First-principles data

formula & theory & Mn 3d contribution to N(E$_F$) in states per eV per Mn atom & N 2p contribution to N(E$_F$) in states per eV per N atom \\
\hline
antiperovskite Mn$_4$N & r²SCAN & 0.46 & 0.045 \\